According to r²SCAN+D3(BJ)-ATM, Ca4GeN4 (#14) ((010) in-plane biaxial strain of +1.5%) (remark: doubtful) has a hole effective mass (harmonic mean over directions) of 1.153 m0.

At the rev-vdW-DF2 level, Al3B5N8 (#25) (3 GPa) (remark: doubtful) shows a hole effective mass (harmonic mean over directions) of 1.109 m0.

According to GGA-PBEsol, MgCl2 (#72) has a hole effective mass (harmonic mean over directions) of 1.185 m0.

At the GGA-PBE level, TiSiN2O (Cm) shows a hole effective mass (harmonic mean over directions) of 1.392 m0.

According to vdW-DF-C09, Ba2SrTi3O9 (Cmmm) (+2% biaxial strain in the (001) plane) has a hole effective mass (harmonic mean over directions) of 1.150 m0.

According to DFT-LDA, GeSiN2O (#8) (under uniaxial strain of +3% in the [010] direction, other dimensions fixed) has a hole effective mass (harmonic mean over directions) of 2.178 m0.

At the r²SCAN level, ordered W0.75Mo0.25O3 (#99) (remark: doubtful) shows a hole effective mass (harmonic mean over directions) of 1.559 m0.

According to GGA-PBE, a 2D sheet of AgGaBr4 (remark: doubtful) has a hole effective mass (harmonic mean over directions) of 1.178 m0.

According to GGA-PBEsol, Li2TaNbO6 (R3) (-1.2% uniaxial strain along [11-20]) has a hole effective mass (harmonic mean over directions) of 1.971 m0, an energy difference ΔE with respect to the unstrained lattice of 1.009 meV per atom and a stress along the uniaxial loading direction (positive for tension) of -2.256 GPa.

At the optB88-vdW level, InAlS3 (C2/m) shows a hole effective mass (harmonic mean over directions) of 0.372 m0.

According to GGA-PBE, Ga5AlN6 (#146) has a hole effective mass (harmonic mean over directions) of 0.446 m0.

According to DFT-LDA, ordered Sn0.75Ge0.25S (#8) has a hole effective mass (harmonic mean over directions) of 0.267 m0.